Computed values

bare Mo(110), reaction Hf(NMe2)4 → Hf(NMe2)3* + NMe2* (Hf(NMe2)4 = tetrakis(dimethylamido)hafnium) at a full inhibitor layer of butylphosphonic acid (bound by BuPO3H2 → PC4H10O3* + ½ H2; 5.9 per nm²), 1.54 nm² cell by rev-vdW-DF2//r²SCAN+rVV10 (remark: not checked against measurements; a structure isn't fully relaxed; a surface atom is drawn up, over an unknown barrier; an inhibitor lifts off the surface, over an unknown barrier; includes a rearrangement of the surface; its electronic state is in doubt; the inhibitors move aside, over an unknown barrier; the top may be a constrained point on the way into the layer) -> ETS − E(separated reactants) 6.03 eV, TS energy on the inhibited surface relative to that on the uninhibited surface, each at its best site 8.77 eV
bare Cu(111), reaction Si2Cl6 → Si2Cl5* + Cl* at a full inhibitor layer of butanethiol (bound by BuSH → C4H9S* + ½ H2; 6.1 per nm²), 1.48 nm² cell by optB88-vdW//r²SCAN+rVV10 (remark: not checked against measurements; a surface atom is drawn up, over an unknown barrier; from a constrained structure, not a true saddle; its electronic state is in doubt) -> ETS − E(separated reactants) 4.19 eV, activation energy Ea referenced to the adsorbed state 4.74 eV, TS energy on the inhibited surface relative to that on the uninhibited surface, each at its best site 4.05 eV
a-Si3N4 with 4.3 NH2/nm² and 4.3 NH/nm², reaction N-[C4H8O]* + Hf(MeCp)2Me(OMe) → N-Hf(MeCp)2(OMe)* + [C4H8O]Me* (Hf(MeCp)2Me(OMe) = methoxo(methyl)bis(methylcyclopentadienyl)hafnium) at a full inhibitor layer of butanal (bound by butanal → C4H8O*; 0.9 per nm²), simulation cell cross-section 1.16 nm² by optB88-vdW//r²SCAN+rVV10 (remark: not checked against measurements; a structure isn't fully relaxed; from a constrained structure, not a true saddle; its edge-sharing tetrahedra may be unusually reactive; one patch of a glass that a learned potential made; the slab has a lower form) -> ETS − E(separated reactants) 3.09 eV, activation energy Ea referenced to the adsorbed state 4.49 eV
a-SiO2 with a surface OH coverage of 4.1 per nm², reaction O-[C5H13O2Si]* + Ru(EtCp)(dmpd) → O-Ru(EtCp)* + [C5H13O2Si]dmpd (Ru(EtCp)(dmpd) = (2,4-dimethylpentadienyl)(ethylcyclopentadienyl)ruthenium) at a full inhibitor layer of trimethoxy(propyl)silane (bound by Si(nPr)(OMe)3 + H* → SiC5H13O2* + CH4O; 2.8 per nm²), less one molecule per cell,, simulation cell cross-section 1.45 nm² by ωB97M-V//r²SCAN+rVV10 (remark: not checked against measurements; a higher saddle may lie on the way; from a constrained structure, not a true saddle; one patch of a glass that a learned potential made; the slab has a lower form) -> ETS − E(separated reactants) 1.95 eV, activation energy Ea referenced to the adsorbed state 3.01 eV
amorphous Si36N22C28H54 (SiCN:H, [H] = 39 at.%), reaction Si-H + H2 → Si-H + H2 of one molecule with one Si-H bond, reaction at Si having 1 Si–H, 1 Si–N and 2 Si–C bonds, cleaving a representative 1.49 Å bond to H that is coordinated to 1 Si by rev-vdW-DF2 on r²SCAN+rVV10 geometries (remark: barely checked against measurements; the glass is a bond-switching model; other bonds change too; probably about 0.2 eV too low, to judge by coupled cluster on molecules) -> TS energy (relative to the isolated molecule and bare glass) 2.45 eV, transition-state energy above the molecule's lowest state beside the bond 2.41 eV
amorphous InGaZnO4 with 6.9 OH per nm², reaction O-H* + Hf(NMe2)4 → O-Hf(NMe2)3* + HNMe2 (Hf(NMe2)4 = tetrakis(dimethylamido)hafnium) at a full inhibitor layer of butanethiol (bound by BuSH + OH* → C4H9S* + H2O; 5.2 per nm²), 1.16 nm² cell by r²SCAN+rVV10 (remark: not checked against measurements; from a constrained structure, not a true saddle; one patch of a glass that a learned potential made; the slab has a lower form) -> ETS − E(separated reactants) 4.30 eV, activation energy Ea referenced to the adsorbed state 5.02 eV, TS energy on the inhibited surface relative to that on the uninhibited surface, each at its best site 6.28 eV
amorphous Al2O3 with 7.2 OH per nm², reaction O-H* + MoCp2H2 → O-MoH2(C5H5)* + CpH (MoCp2H2 = bis(cyclopentadienyl)dihydridomolybdenum) at a full inhibitor layer of bis(dimethylamino)dimethylsilane (bound by SiMe2(NMe2)2 + H* → SiC4H12N* + C2H7N; 1.8 per nm²), 1.11 nm² cell by optB88-vdW//r²SCAN+rVV10 (remark: not checked against measurements; one patch of a glass that a learned potential made; the slab has a lower form) -> ETS − E(separated reactants) 1.69 eV, activation energy Ea referenced to the adsorbed state 2.47 eV, TS energy on the inhibited surface relative to that on the uninhibited surface, each at its best site 1.37 eV, ΔE, separated reactants → adsorbed products 0.76 eV, energy of the separated products relative to the separated reactants 1.07 eV
amorphous TiO2 with 4.1 OH per nm², reaction O-[C5H13O2Si]* + MoCl5 → O-MoCl4* + [C5H13O2Si]Cl* at a full inhibitor layer of trimethoxy(propyl)silane (bound by Si(nPr)(OMe)3 + H* → SiC5H13O2* + CH4O; 2.0 per nm²), less one molecule per cell,, 1.46 nm² cell by r²SCAN+rVV10 (remark: not checked against measurements; from a constrained structure, not a true saddle; one patch of a glass that a learned potential made; the true top may be higher) -> ETS − E(separated reactants) -0.20 eV, activation energy Ea referenced to the adsorbed state 1.25 eV
bare (110) face of tungsten, reaction Si(nBu)(OH)3 → Si(nBu)(OH)2* + OH* (Si(nBu)(OH)3 = butyltrihydroxysilane), simulation cell cross-section 1.13 nm² by optB88-vdW//r²SCAN+rVV10 (remark: r2SCAN+rVV10 missed its lab check on barriers) -> ETS − E(separated reactants) -1.63 eV
bare (0001) face of ruthenium, reaction Hf(NO3)4 → HfN4O12* (with its ring open) at a full inhibitor layer of acetylacetone (enol) (bound by Hacac → C5H7O2* + ½ H2; 2.5 per nm²), simulation cell cross-section 1.57 nm² by r²SCAN+rVV10 (remark: not checked against measurements; from a constrained structure, not a true saddle; the inhibitors move aside, over an unknown barrier; the top may be a constrained point on the way into the layer) -> ETS − E(separated reactants) -0.37 eV
amorphous SiBCN with 8% H (modelled as Si28B24N54C8H10), reaction Si-C + HF → Si-F + H-C of one molecule with one Si-C bond, lowest found in a search over such bonds by r²SCAN on r²SCAN+rVV10 geometries (remark: barely checked against measurements; the glass is a bond-switching model; this glass's gap and easiest reactions may be those of defects; probably about 0.2 eV too low, to judge by coupled cluster on molecules; the molecule may have easier ways to react; the attacked bond doesn't fully break) -> TS energy (relative to the isolated molecule and bare glass) -0.44 eV
bare TiSi2 (C54) (001), reaction Ru(cymene)(chd) → Ru(chd)* + cymene* (Ru(cymene)(chd) = (1,3-cyclohexadiene)(p-cymene)ruthenium), simulation cell cross-section 1.57 nm² by optB88-vdW//r²SCAN+rVV10 (remark: r2SCAN+rVV10 missed its lab check on barriers; a higher saddle may lie on the way; a lower path may exist; its electronic state is in doubt; other bonds change too; the saddle covers only part of the step; the saddle may be that of another motion; the slab has a lower form) -> ETS − E(separated reactants) -2.18 eV
hydroxylated m-ZrO2(-111) surface (4.5 bridging OH/nm²), reaction O-H* + HfCl4 → O-HfCl3* + HCl at a full inhibitor layer of acetylacetone (enol) (bound by Hacac + OH* → C5H7O2* + H2O; 3.0 per nm²), simulation cell cross-section 1.33 nm² by r²SCAN+rVV10 (remark: not checked against measurements; from a constrained structure, not a true saddle) -> ETS − E(separated reactants) 0.02 eV, activation energy Ea referenced to the adsorbed state 0.39 eV, TS energy on the inhibited surface relative to that on the uninhibited surface, each at its best site 2.38 eV
amorphous Ta2O5 with 4.7 OH per nm², reaction O-H* + Ru(EtCp)2 → O-Ru(EtCp)* + EtCpH (Ru(EtCp)2 = bis(ethylcyclopentadienyl)ruthenium) at a full inhibitor layer of (dimethylamino)trimethylsilane (bound by SiMe3(NMe2) + H* → SiC3H9* + C2H7N; 3.9 per nm²), less one molecule per cell,, 1.27 nm² cell by rev-vdW-DF2//r²SCAN+rVV10 (remark: not checked against measurements; one patch of a glass that a learned potential made; the slab has a lower form) -> ETS − E(separated reactants) 1.92 eV, TS energy on the inhibited surface relative to that on the uninhibited surface, each at its best site 1.65 eV, ΔE, separated reactants → adsorbed products 1.29 eV, energy of the separated products relative to the separated reactants 2.05 eV
amorphous SiOCN with 11% H (modelled as Si40O40N18C10H14), reaction Si-N + H2 → Si-H + H-N of one molecule with one Si-N bond, at one 1.71 Å bond picked as typical, with the attacked Si bonded to 1 O and 3 N, and the leaving N to 3 Si at angles of 117° and 135° to the bond by r²SCAN on r²SCAN+rVV10 geometries (remark: barely checked against measurements; the glass is a bond-switching model; probably about 0.2 eV too low, to judge by coupled cluster on molecules; the attacked bond doesn't fully break; a higher saddle may lie on the way) -> TS energy (relative to the isolated molecule and bare glass) 2.83 eV, transition-state energy above the molecule's lowest state beside the bond 1.24 eV
CH2-bridged OSG (SiCOH) with CH2 at 25% of the bridging sites (modeled as Si32C16O48H32), reaction Si-C + H2O → Si-OH + H-C of one molecule with one Si-C bond, attack at the Si of one SiO2C2 unit, 1.84 Å bond picked for low saddle-point energy, leaving C attached to 2 H and 2 Si at 105°, 113° and 122° to this bond by r²SCAN+rVV10 (remark: barely checked against measurements; the glass is a bond-switching model; probably about 0.2 eV too low, to judge by coupled cluster on molecules) -> TS energy (relative to the isolated molecule and bare glass) 1.61 eV, transition-state energy above the molecule's lowest state beside the bond 2.05 eV